Relaxed structures from a DFT study of F at the Σ9 (114)[1-10] symmetric tilt grain boundary in fcc Rh

They can include metastable forms and reference structures, such as a clean host or a free molecule. Learned potentials proposed many of the starting structures, and made any amorphous part.

A bicrystal and its third vector (FRh215), relaxed in r2SCAN:
216
Lattice="10.7498 0 0 5.3749 11.4019 0.0063 0 0.0135 24.4866" pbc="T T T"
Rh 3.361 2.841 0.062
Rh 6.047 2.843 0.064
Rh 8.732 2.841 0.062
Rh 11.422 2.84 0.063
Rh 6.047 10.677 0.658
Rh 8.734 10.678 0.657
Rh 11.422 10.677 0.655
Rh 14.108 10.678 0.657
Rh 3.36 6.328 1.082
Rh 6.047 6.327 1.082
Rh 8.733 6.328 1.082
Rh 11.422 6.328 1.082
Rh 2.015 1.373 1.724
Rh 4.702 1.372 1.724
Rh 7.391 1.372 1.724
Rh 10.079 1.373 1.724
Rh 2.015 4.125 2.22
Rh 4.704 4.122 2.222
Rh 7.388 4.122 2.222
Rh 10.076 4.125 2.22
Rh 6.046 8.62 2.243
Rh 8.732 8.622 2.242
Rh 11.421 8.622 2.242
Rh 14.109 8.622 2.242
Rh 6.047 11.059 3.196
Rh 8.734 11.061 3.194
Rh 11.422 11.06 3.194
Rh 14.11 11.061 3.194
Rh 4.702 6.618 3.378
Rh 7.392 6.618 3.378
Rh 10.079 6.619 3.376
Rh 12.765 6.619 3.376
Rh 3.359 2.267 3.842
Rh 6.047 2.265 3.84
Rh 8.734 2.268 3.841
Rh 11.422 2.264 3.84
Rh 4.702 9.163 4.445
Rh 7.39 9.163 4.445
Rh 10.077 9.164 4.443
Rh 12.765 9.164 4.443
Rh 3.356 4.726 4.657
Rh 6.046 4.723 4.654
Rh 8.737 4.726 4.657
Rh 11.421 4.724 4.652
Rh 2.017 0.376 5.326
Rh 4.704 0.376 5.325
Rh 7.39 0.376 5.324
Rh 10.076 0.376 5.326
Rh 6.047 7.223 5.629
Rh 8.737 7.227 5.632
Rh 11.422 7.225 5.63
Rh 14.106 7.227 5.632
Rh 4.701 2.847 6.124
Rh 7.393 2.847 6.125
Rh 2.013 2.851 6.121
Rh 10.081 2.851 6.121
Rh 6.047 9.875 6.626
Rh 8.734 9.875 6.627
Rh 11.421 9.873 6.624
Rh 14.109 9.876 6.627
Rh 4.702 5.32 6.92
Rh 7.391 5.32 6.92
Rh 10.084 5.324 6.933
Rh 12.758 5.325 6.933
Rh 0.672 0.975 7.594
Rh 3.362 0.967 7.6
Rh 6.047 0.974 7.594
Rh 8.732 0.967 7.599
Rh 4.701 7.938 7.815
Rh 7.393 7.938 7.815
Rh 10.08 7.935 7.815
Rh 12.765 7.936 7.815
Rh 3.361 3.427 8.399
Rh 6.047 3.431 8.398
Rh 8.733 3.427 8.399
Rh 11.422 3.421 8.413
Rh 7.389 10.485 8.879
Rh 10.085 10.482 8.878
Rh 12.757 10.482 8.878
Rh 15.454 10.485 8.879
Rh 6.047 6.039 9.047
Rh 3.356 6.038 9.06
Rh 8.738 6.038 9.06
Rh 11.421 6.002 9.075
Rh 2.018 1.565 10.033
Rh 4.706 1.575 10.034
Rh 7.389 1.574 10.032
Rh 10.077 1.566 10.032
Rh 6.047 8.483 10.007
Rh 8.744 8.473 10.025
Rh 11.423 8.536 10.023
Rh 14.101 8.474 10.024
Rh 2.037 4.301 10.504
Rh 4.706 4.316 10.512
Rh 7.387 4.316 10.511
Rh 10.057 4.3 10.503
F 11.419 6.644 11.12
Rh 6.046 10.766 11.177
Rh 8.736 10.776 11.171
Rh 11.421 10.776 11.193
Rh 14.107 10.777 11.171
Rh 3.399 6.418 11.58
Rh 6.046 6.426 11.586
Rh 8.693 6.418 11.579
Rh 3.356 2.889 12.195
Rh 6.046 2.877 12.186
Rh 8.736 2.889 12.195
Rh 11.421 2.904 12.186
Rh 10.063 8.536 12.347
Rh 12.779 8.536 12.346
Rh 4.704 8.572 12.318
Rh 7.388 8.572 12.318
Rh 4.701 0.747 12.898
Rh 7.391 0.747 12.898
Rh 2.015 0.753 12.887
Rh 10.077 0.753 12.887
Rh 4.702 5.079 13.328
Rh 7.39 5.079 13.328
Rh 10.108 5.144 13.291
Rh 12.735 5.143 13.291
Rh 11.421 10.039 13.963
Rh 6.046 10.056 13.963
Rh 8.738 10.051 13.952
Rh 14.104 10.051 13.952
Rh 2.011 2.821 14.474
Rh 4.702 2.801 14.487
Rh 7.392 2.801 14.487
Rh 10.082 2.822 14.474
Rh 6.047 7.303 14.47
Rh 8.734 7.297 14.463
Rh 11.422 7.305 14.469
Rh 14.111 7.296 14.462
Rh 2.018 0.369 15.423
Rh 4.704 0.366 15.434
Rh 7.39 0.366 15.434
Rh 10.075 0.369 15.423
Rh 3.355 4.811 15.604
Rh 6.047 4.81 15.618
Rh 8.738 4.811 15.604
Rh 11.421 4.829 15.587
Rh 4.702 9.169 16.078
Rh 7.393 9.169 16.078
Rh 10.078 9.161 16.082
Rh 12.767 9.161 16.082
Rh 3.356 2.261 16.682
Rh 6.047 2.262 16.685
Rh 8.737 2.261 16.682
Rh 11.421 2.271 16.678
Rh 4.701 6.708 16.889
Rh 7.391 6.708 16.889
Rh 10.076 6.702 16.895
Rh 12.766 6.702 16.895
Rh 11.421 11.048 17.562
Rh 6.046 11.057 17.558
Rh 8.732 11.05 17.562
Rh 14.11 11.05 17.562
Rh 2.013 4.205 17.861
Rh 4.697 4.209 17.856
Rh 7.397 4.209 17.856
Rh 10.08 4.205 17.861
Rh 6.047 8.581 18.36
Rh 8.734 8.579 18.361
Rh 11.421 8.578 18.364
Rh 14.109 8.579 18.361
Rh 4.702 1.549 18.863
Rh 7.39 1.549 18.863
Rh 2.013 1.551 18.862
Rh 10.078 1.551 18.862
Rh 3.359 6.107 19.164
Rh 6.047 6.107 19.162
Rh 8.734 6.107 19.163
Rh 11.422 6.107 19.165
Rh 7.39 10.454 19.832
Rh 10.078 10.455 19.834
Rh 12.766 10.455 19.834
Rh 15.453 10.454 19.833
Rh 3.36 3.491 20.044
Rh 6.047 3.493 20.038
Rh 8.733 3.491 20.044
Rh 11.421 3.491 20.044
Rh 4.702 7.996 20.644
Rh 7.389 7.996 20.644
Rh 10.077 7.996 20.646
Rh 12.764 7.995 20.645
Rh 0.671 0.944 21.114
Rh 3.358 0.945 21.115
Rh 6.046 0.946 21.113
Rh 8.734 0.945 21.115
Rh 4.704 5.388 21.292
Rh 7.389 5.388 21.292
Rh 10.077 5.387 21.294
Rh 12.765 5.387 21.294
Rh 2.015 2.949 22.247
Rh 4.703 2.95 22.246
Rh 7.39 2.95 22.246
Rh 10.078 2.949 22.247
Rh 6.045 9.853 22.266
Rh 8.732 9.852 22.266
Rh 11.42 9.853 22.263
Rh 14.108 9.853 22.267
Rh 3.36 7.103 22.761
Rh 6.047 7.103 22.762
Rh 8.733 7.103 22.761
Rh 11.422 7.102 22.762
Rh 2.015 0.655 23.408
Rh 4.703 0.656 23.408
Rh 7.39 0.656 23.408
Rh 10.079 0.655 23.408
Rh 4.702 5.006 23.83
Rh 7.391 5.006 23.83
Rh 10.078 5.005 23.831
Rh 12.766 5.005 23.831
Rh 4.703 8.567 24.426
Rh 7.39 8.567 24.426
Rh 10.078 8.566 24.426
Rh 12.766 8.566 24.426

A bicrystal and its third vector (FRh53), relaxed in r2SCAN:
54
Lattice="2.6874 0 0 0 11.4019 -0.0002 0 -0.0004 24.4798" pbc="T T T"
Rh 0.697 2.856 0.057
Rh 0.697 10.692 0.646
Rh 0.697 6.337 1.084
Rh 2.041 1.383 1.712
Rh 2.041 4.137 2.214
Rh 0.697 8.634 2.232
Rh 0.697 11.072 3.183
Rh 2.041 6.632 3.375
Rh 0.697 2.279 3.831
Rh 2.041 9.176 4.434
Rh 0.697 4.736 4.667
Rh 2.041 0.382 5.312
Rh 0.697 7.247 5.631
Rh 2.041 2.851 6.114
Rh 0.697 9.884 6.616
Rh 2.041 5.339 6.909
Rh 0.697 0.962 7.593
Rh 2.041 7.944 7.829
Rh 0.697 3.433 8.365
Rh 2.041 10.489 8.873
Rh 0.697 6.061 9.061
Rh 2.041 1.614 10.031
Rh 0.697 8.486 10.033
Rh 2.041 4.311 10.421
Rh 0.697 10.792 11.142
F 2.041 6.277 11.654
Rh 0.697 2.952 12.183
Rh 2.041 8.339 12.333
Rh 2.041 0.769 12.851
Rh 2.041 5.17 13.408
Rh 0.697 10.003 13.828
Rh 2.041 2.807 14.455
Rh 0.697 7.287 14.548
Rh 2.041 0.324 15.365
Rh 0.697 4.777 15.624
Rh 2.041 9.16 16.036
Rh 0.697 2.225 16.643
Rh 2.041 6.688 16.902
Rh 0.697 11.039 17.519
Rh 2.041 4.166 17.856
Rh 0.697 8.565 18.332
Rh 2.041 1.534 18.835
Rh 0.697 6.076 19.156
Rh 2.041 10.437 19.798
Rh 0.697 3.465 20.043
Rh 2.041 7.974 20.614
Rh 0.697 0.926 21.087
Rh 2.041 5.365 21.287
Rh 2.041 2.926 22.244
Rh 0.697 9.831 22.237
Rh 0.697 7.09 22.742
Rh 2.041 0.624 23.379
Rh 2.041 4.993 23.823
Rh 2.041 8.552 24.408
